r2SCAN on r2SCAN+rVV10 geometries predicts that a C atom (bonded to O and S) of intact adsorbed COS on bare (0001)-oriented ruthenium surface (coverage = 0.99/nm2) (remark: at best metastable, as a reacted form is lower) has an initial-state Bader charge of C (no core hole) of 0.65 e, a Bader charge of C with the core hole (hole charge included) of -0.15 e and a ΔN_Bader of the adsorbate (core-hole state minus ground state, overestimates charge transfer) of 0.98.
RPBE//rev-vdW-DF2 gives the reaction 2 Ru(Me-amd)2(CO)2(g) + 6 SiH3Cl(g) → Ru2Si3(s) + 4 CH3NCCH2(g) + 3 SiCl2(g) + 4 HCN(g) + 4 CO(g) + 15 H2(g) (Me-amd: N,N'-dimethylacetamidinate) (remark: this method missed its lab check, putting depositions too far uphill) an E_elec(products) − E_elec(reactants) of 15.54 eV, a ΔrG at 200 °C, pi = 1 bar for every gas of -1.44 eV, a ΔrG at 300 °C, pi = 1 bar for every gas of -4.43 eV and a ΔrG at 400 °C, pi = 1 bar for every gas of -7.43 eV.
PBE0-D3(BJ)/SMD//B3LYP-D4 predicts that the aqueous oxidation of the Si-Ge bond of Si(GeH3)(SiH3)(OH)-GeH3 (a cluster model of SiGe) by HO2⁻ (3 further explicit waters, etchant at 1 mol/L, multistep oxidation) (remark: this method missed its lab check; ωB97M-V's barriers for Ge and SiGe are far above those from measured etch rates) has a largest free energy barrier at 25 °C measured from the reactants or any preceding minimum of 42.8 kJ/mol and a base-10 logarithm of the per-bond Eyring rate in s⁻¹ at 25 °C and an etchant concentration of 1 mol L⁻¹ of 5.3.
PBE0-D3(BJ)/SMD//B3LYP-D4 predicts that the HF-mediated oxidation of the Ge-H linkage of cluster Ge(SiH3)3-H (SiGe model) by H2O2 in H2O (3 additional explicit water molecules, 1 M preassociated etchant, single-step oxidation) (remark: this method missed its lab check; the change with temperature is unreliable; B3LYP-D4 and ωB97M-V disagree, so the saddle may be misplaced; ωB97M-V's barriers for Ge and SiGe are far above those from measured etch rates) has a log10 of the Eyring rate constant per bond (s⁻¹) at 80 °C and 1 M preassociated etchant of -5.5.
r2SCAN+rVV10 gives the band of the wag of CH2 bonded to C and N (mixed with the umbrella of CH3 bonded to C; 2 modes per cell) at the reacting site before the step N-Hf(NH2)(NEtMe)2* + NH3 → N-Hf(NH2)2(NEtMe)* + HNEtMe (earlier: Hf(NEtMe)4 binds at N-H and loses NEtMe as HNEtMe, then NH3 replaces the grafted group's NEtMe with NH2, releasing HNEtMe) on NH2/NH-terminated β-Si3N4(0001) (6.0 NH2 nm⁻², 6.0 NH nm⁻²) (1.5 nm² per periodic cell) a contribution of the assigned motion to the band of 59 %.
DFT (r2SCAN) predicts that sodium replacing aluminum (Na_Al) in monoclinic Al7BN8 (Cm) (chemically ordered alloy, 4b site, 4 N neighbors, mean bond length 1.90 Å) (remark: this charge state isn't settled) has a Na–N nearest-neighbour bond length for charge +2 of 2.14 Å, a distance of the Na atom from the lattice site, charge +2 of 0.96 Å, a Na–N nearest-neighbour bond length for charge +1 of 2.11 Å, a distance of the Na atom from the lattice site, charge +1 of 0.81 Å, a Na–N nearest-neighbour bond length for charge -1 of 2.15 Å and a distance of the Na atom from the lattice site, charge -1 of 0.10 Å.
BEEF-vdW on rescaled rev-vdW-DF2 geometries predicts that P in-diffusion at Sc-terminated ScSi(010) (axes c < a < b, 1.7 P atoms/nm², from its most stable site on the surface to that 2.15 to 4.3 Å deep) (remark: not checked against measurements; run without spin, though it may be magnetic; the saddle leads to a state with a displaced host atom) has an Ea (overall, without ZPE) of 3.91 eV.
DFT (r2SCAN) predicts that vacancy-mediated calcium diffusion on the indium sublattice in zinc blende InP (F-43m) (path: the lowest for long-range travel, charge -4) (remark: the pair may not be bound) has a migration energy ΔEm of 1.71 eV.